Computed values

## cubic CsRbNbVN4 [F-43m]
BEEF-vdW results
remark: doubtful
m_h* (harmonic average over directions): 0.396 m0

## tetragonal CsI2F [P4/mmm]
HSE06 results
m_h* (harmonic average over directions): 1.370 m0

## rhombohedral SnSiS3 [R3c]
r2SCAN+rVV10 results
remark: doubtful
m_h* (harmonic average over directions): 0.358 m0

## TiSnPtS6 [R3], sheet, 3 layers
r2SCAN+D3(BJ) results
m_h* (harmonic average over directions): 4.067 m0